Simulation summary

When C5 Hf6 O1 (C2/m, No. 12) is calculated with DFT-r2SCAN, the shear modulus μ is 191 GPa and the E-modulus is 454 GPa.

We ran DFT-r2SCAN on the copper cobalt sulfide CuCoS$_2$ (I$\bar{4}$2d, No. 122) and found that its shear modulus μ is 23 GPa and its E-modulus is 63 GPa.

When Cd2Au2O7 (Imma) is calculated with DFT-r2SCAN, the shear modulus μ is 74 GPa and the E-modulus is 195 GPa.

We ran DFT-r2SCAN on GeS (Pmc21) and found that its shear modulus μ is 14 GPa and its E-modulus is 33 GPa.

We ran DFT-r2SCAN on As24 Cd1 Ge16 Mn1 P8 Zn14 (P1, No. 1) and found that its shear modulus μ is 44 GPa and its E-modulus is 110 GPa.

When the hafnium tin oxide HfSnO$_4$ (Amm2, No. 38) is calculated with DFT-r2SCAN, the shear modulus μ is 103 GPa and the E-modulus is 266 GPa.

We ran DFT-r2SCAN on the yttrium nickel germanide YNi$_4$Ge (Cccm, No. 66) and found that its shear modulus μ is 69 GPa and its E-modulus is 180 GPa.

We ran r2SCAN+U on quadruple perovskite LaCu$_3$Fe$_4$O$_{12}$ and found that its shear modulus μ is 103 GPa and its E-modulus is 264 GPa.

When Ca4 Si1 Te2 (Cc, No. 9) is calculated with DFT-r2SCAN, the shear modulus μ is 24 GPa and the E-modulus is 59 GPa.

We ran DFT-r2SCAN on Mn$_2$Co$_3$Ni intermetallic (Cmmm, No. 65) and found that its shear modulus μ is 88 GPa and its E-modulus is 225 GPa.

When Ca2ZnGa (P21/m) is calculated with DFT-r2SCAN, the shear modulus μ is 22 GPa and the E-modulus is 55 GPa.

We ran DFT-r2SCAN on B4 In1 K1 Nb2 O12 (Pc, No. 7) and found that its shear modulus μ is 26 GPa and its E-modulus is 64 GPa.

We ran DFT-r2SCAN on Cd3In3As2PSe3 (Cm) and found that its shear modulus μ is 23 GPa and its E-modulus is 60 GPa.

We ran DFT-r2SCAN on Ge6 La15 Rb1 Te12 (P$\bar{3}$1m, No. 162) and found that its shear modulus μ is 12 GPa and its E-modulus is 31 GPa.

When WIr intermetallic (Pnma, No. 62) is calculated with DFT-r2SCAN, the shear modulus μ is 188 GPa and the E-modulus is 480 GPa.

When the lead hafnium oxide Pb$_2$HfO$_6$ (Pbcn, No. 60) is calculated with DFT-r2SCAN, the shear modulus μ is 60 GPa and the E-modulus is 158 GPa.